Computed values

According to r2SCAN, LaMgIrGe2 (I-4m2) has a ΔHf of -0.73 eV/atom. According to r2SCAN, Zr4AlSi (No. 124) has a Zr 4d partial density of states at the Fermi level per eV per Zr atom of 0.84, an Al 3p partial density of states at the Fermi level per eV per Al atom of 0.37 and a Si 3p partial density of states at the Fermi level per eV per Si atom of 0.16. According to r²SCAN+rVV10, NaHIBr (Cm) has a sodium electric field gradient (Vzz) of -0.27 ×10²¹ V/m², an EFG asymmetry parameter η at the Na site of 0.57, a magnitude of the Na quadrupole coupling constant of 0.689 MHz, a highest Na NQR frequency of 0.363 MHz, a hydrogen electric field gradient (Vzz) of 0.51 ×10²¹ V/m² and an EFG asymmetry parameter η at the H site of 0.01. At the r2SCAN level, ZrPd6Cu (No. 123) shows a Zr 4d partial density of states at the Fermi level per eV per Zr atom of 0.32, a Pd 4d partial density of states at the Fermi level per eV per Pd atom of 0.65 and a Cu 3d partial density of states at the Fermi level per eV per Cu atom of 0.24. According to r²SCAN+rVV10, Sn3PSe2 (I4/mmm) has a shortest Sn–P bond length of 2.76 angstrom and a shortest Sn–Se bond length of 2.90 angstrom. At the r2SCAN level, YCo4Al8 (No. 139) shows a L* (CIELAB colour) of 73, a CIELAB red-green coordinate a* of 3, a CIELAB b* of -3 and a chroma in the CIE L*a*b* colour space of 5. According to r2SCAN, Sc6NiSe2 (No. 189) has a L* (CIELAB colour) of 74, a CIELAB red-green coordinate a* of 2, a CIELAB b* of 5 and a chroma in the CIE L*a*b* colour space of 5. According to r2SCAN, HfNi2Si3 (No. 139) has a density of states at the Fermi energy of 0.30 per eV per atom. According to r2SCAN, MnIr2Al4 (R-3m) has an average volume per atom of 14.9 Å^3/atom. At the r2SCAN level, SrFeZnP (No. 129) shows a magnetic transition temperature (MFA) of 520 K, a Weiss temperature θW of -890 K, an energy width of the spin-wave spectrum of 398 meV and a spin-wave velocity along the fastest direction of 100 km/s. According to r²SCAN+rVV10, FrZnCmTe3 (No. 63) has an abs(ms) on Cm (SOC) of 6.65 μB. At the r²SCAN+rVV10 level, Sr2PtSbN (No. 123) shows a spectral reflectance R(λ) at 450 nm of 47 %, a spectral reflectance R(λ) at 550 nm of 49 %, a spectral reflectance R(λ) at 633 nm of 46 % and a spectral reflectance R(λ) at 650 nm of 46 %. At the r²SCAN+rVV10 level, C6H6ClNO2 (No. 11) shows a nitrogen electric field gradient (Vzz) of 1.89 ×10²¹ V/m², an EFG asymmetry parameter η at the N site of 0.06, a magnitude of the N quadrupole coupling constant of 0.934 MHz, a highest N NQR frequency of 0.714 MHz, a chlorine electric field gradient (Vzz) of 4.50 ×10²¹ V/m² and an EFG asymmetry parameter η at the Cl site of 0.74. According to r²SCAN+U, calcium ferrite (No. 141) has a calcium electric field gradient (Vzz) of 0.44 ×10²¹ V/m², an EFG asymmetry parameter η at the Ca site of 0.09, a magnitude of the Ca quadrupole coupling constant of 0.437 MHz, a highest Ca NQR frequency of 0.093 MHz, an iron electric field gradient (Vzz) of -4.66 ×10²¹ V/m² and an EFG asymmetry parameter η at the Fe site of 0.12. At the r2SCAN level, BaSr2Mg2Ga2 (R-3m) shows a spectral reflectance R(λ) at 450 nm of 49 %, a spectral reflectance R(λ) at 550 nm of 51 %, a spectral reflectance R(λ) at 633 nm of 55 % and a spectral reflectance R(λ) at 650 nm of 56 %. According to r²SCAN+U, Ba6Co6O16F (No. 8) has an electron band mass of 21.00 mₑ. According to r2SCAN, Ba3In2Si3 (No. 63) has a maximum ρλ over the transport axes of 117 ×10⁻¹⁶ Ω m². At the r2SCAN level, SrAgAuSn2 (No. 119) shows a spectral reflectance R(λ) at 450 nm of 53 %, a spectral reflectance R(λ) at 550 nm of 47 %, a spectral reflectance R(λ) at 633 nm of 42 % and a spectral reflectance R(λ) at 650 nm of 42 %. At the r2SCAN level, CrMnPt6 (No. 123) shows a density of states at the Fermi energy including spin-orbit interaction of 1.14 per eV per atom and a cohesive energy with SOC of 5.10 eV/atom. According to r2SCAN, Y5MgCu4 (No. 123) has an interband imaginary permittivity ε″ at 3 eV of 6.2 and an interband imaginary permittivity ε″ at 5 eV of 7.1. At the r2SCAN level, MgGaSn (No. 107) shows a spectral reflectance R(λ) at 450 nm of 86 %, a spectral reflectance R(λ) at 550 nm of 87 %, a spectral reflectance R(λ) at 633 nm of 86 % and a spectral reflectance R(λ) at 650 nm of 86 %. At the r2SCAN level, BaCuBe2F8 (C2/m) shows a shortest Be–F bond length of 1.54 angstrom, a shortest Cu–F bond length of 1.86 angstrom and a shortest Ba–F bond length of 2.65 angstrom. According to r²SCAN+rVV10, Hg3PaSe2Br6 (C2/m) has an average volume per atom of 33.4 Å^3/atom. According to r2SCAN, Sr2Ru2Ge2N (No. 12) has a shortest Ru–N bond length of 1.86 angstrom, a shortest Ru–Ge bond length of 2.46 angstrom and a shortest Sr–N bond length of 2.80 angstrom. At the r²SCAN+U level, MgFe4(PO4)4 (No. 6) shows an energy above the ground-state hull of 59 meV per atom and a volumetric mass density of 3.62 g/cm³. At the r2SCAN level, ErPtSi (No. 62) shows a maximum ρλ over the transport axes of 23.7 ×10⁻¹⁶ Ω m². At the r2SCAN level, NaLaSiO4 (No. 62) shows an energy offset between the first and second valence bands of 0.00 eV. According to r²SCAN+rVV10, Ba2Sr4Sb3F2 (No. 139) has a density of states at the Fermi energy of 0.58 per eV per atom. According to r²SCAN shifted to the HSE06 gap, Er3O2F5 (No. 62) (remark: 4f levels left out) has a photon energy hν at the 1 per micron onset of direct absorption of 8.01 eV, a theoretical absorption threshold measured from the band-gap energy of 0.52 eV, a photon energy hν at the 10 per micron onset of direct absorption of 8.42 eV, a direct optical absorption coefficient α at λ = 589 nm of 0.00 per μm and a photovoltaic efficiency limit of a 0.5 μm film from direct optical transitions of 0.0 %. According to r2SCAN, barium metavanadate (No. 12) has a shortest V–O bond length of 1.66 angstrom and a shortest Ba–O bond length of 2.58 angstrom. At the r²SCAN+U level, HgPuO4 (No. 14) shows an avg. Bader charge (Hg) of 1.07 e, an avg. Bader charge (Pu) of 2.72 e and an avg. Bader charge (O) of -0.95 e. According to r2SCAN, La3Zn2Al3 (Cmcm) has a shear modulus μ of 36.6 GPa, a modulus of elasticity in tension of 89.4 GPa, a Poisson ratio of 0.22, a volumetric mass density of 5.30 g/cm³, a bulk modulus of 53.5 GPa and an AU of 0.43.